Simulation summary

Crystal; Space group; System; Method; Average DOS within approximately ±0.4 eV of the Fermi level [states/eV per atom]; Largest single-site spin moment (m_max) [μ_B]
USbBi; P4/nmm; +3.6% biaxial strain in the (001) plane; LDA; 2.464; 2.039